DFT results

HSE06 predicts that Zn on Al's site near the interface of amorphous Al2O3 on amorphous InGaZn4O7 (0.4 Å into the amorphous InGaZn4O7 from interface 1, at a site bonded to 5 O) (remark: one site in one model; this method missed its lab check) has an A_iso(17O) of the atom with the highest spin population, q = 0 of -51.7 MHz.
HSE06 gives O vacancy decorated with 2 Cl atoms near the amorphous HfO2/amorphous In2O3 interface (0.6 Å into the a-In2O3 from interface 1) (remark: one site in one model; this method missed its lab check) an A_iso(17O) of the atom with the highest spin population, q = +1 of -52.5 MHz.
HSE06 predicts that O vacancy decorated with 2 F atoms near the amorphous SiO2/amorphous InGaZnO4 interface (0.3 Å into the a-SiO2 from interface 1) (remark: one site in one model; this method missed its lab check) has an A_iso(17O) of the atom with the highest spin population, q = +1 of -25.6 MHz.
HSE06 gives interstitial O near the interface of SiO2 on Si3N4 (5.5 Å into the amorphous SiO2 from interface 1, bonded to 2 Si at charge 0, bonded to 2 Si at charge -2) (remark: one site in one model; this method missed its lab check) an A_iso(17O) of the atom with the highest spin population, q = -1 of -45.9 MHz.
HSE06 predicts that O interstitial near the amorphous Al2O3/amorphous InGaZnO4 interface (0.5 Å deep in the amorphous InGaZnO4 measured from interface #1, number of bonds: 1 to O for charge +2 e, 2 to Ga and 1 to Zn for charge -2 e) (remark: one site in one model; the defect moves or rebonds away from this site; this method missed its lab check) has an A_iso(17O) of the atom with the highest spin population, q = -1 of -48.4 MHz.
HSE06 gives O interstitial near the amorphous HfO2/amorphous InGaZnO4 interface (3.9 Å from interface 1 in a-HfO2, coordinated by 3 Hf and 1 O in the +2 charge state and by 3 Hf in the -2 charge state) (remark: one site in one model; this method missed its lab check) an A_iso(17O) of the atom with the highest spin population, q = +1 of -54.0 MHz.
HSE06 predicts that an O vacancy with added NH near the interface of amorphous Al2O3 on bixbyite In2O3(001) (0.1 Å into the a-Al2O3 from interface 1) (remark: one site in one model; this method missed its lab check) has an A_iso(17O) of the atom with the highest spin population, q = +1 of -52.7 MHz.
HSE06 predicts that a Ga vacancy with added H near the interface of amorphous HfO2 on amorphous InGa3Zn2O8 (3.0 Å into the amorphous InGa3Zn2O8 from interface 1) (remark: one site in one model; this method missed its lab check) has an A_iso(17O) of the atom with the highest spin population, q = -1 of -49.4 MHz.